Simulation summary

* rhombohedral yttrium chromite (YCrO3) (space group #167): r2SCAN + SOC MAE density 0.16 MJ/m³, MAE 0.054 meV per magnetic atom
* tetragonal Sc2MgMn (space group #123): r2SCAN + SOC Mn orbital moment for magnetization along the c axis 0.010 Bohr magnetons, manganese orbital moment m_orb for S ∥ a 0.010 Bohr magnetons
* orthorhombic CoIr (space group #59), Mössbauer signal from 193Ir nuclei: r²SCAN quadrupole splitting ΔE_Q of Ir -0.20 mm/s, electric field gradient V_zz at Ir -1.23 ×10²¹ V/m², asymmetry parameter η of the Ir EFG tensor 0.67
* rhombohedral Ba3W2O9 (space group #167), native O interstitial (O_i), Δμ at the growth limit of lowest defect ΔH_f: r2SCAN with HSE06 band edges (remark: further charges may be stable) energy of formation for net charge +2 with the electron chemical potential at the VBM 0.61 eV, energy of formation for net charge +1 with the electron chemical potential at the VBM 1.12 eV